Computed values

crystal, symmetry, functional, theoretical minimum direct band gap [eV]
K2 Li1 Na1 Te2, #115, HSE06, 3.143